Computed values

Q: What does DFT-LDA give for a nanosheet of Hf4S3Te4Se (remark: doubtful: it includes the strain energy of another functional's geometry)?
A: The mixing energy relative to isostructural Hf4S3Se5 and Hf4S3Te5 sheets is -1.259 meV atom⁻¹.